Simulation summary

Compound  Space group  System  Method  V/N [Å³/atom]
Ba1 O6 Sr1 Ti2  Fm-3m  under uniaxial strain of +0.75% in the [111] direction  rigid-ion Morse (force field)  12.5